First-principles data

crystal & symmetry & case & method & energy of hydrolysis to H2S [eV per H₂O] \\
\hline
Ce$_6$GaS$_{12}$ & R-3 & anion: S & r2SCAN+rVV10 & -0.48 \\
HfGeS & P4/nmm & anion: S & r2SCAN+rVV10 & -1.49 \\
Bi3SeS3 & P21/m & anion: S & r2SCAN+rVV10 & 0.32 \\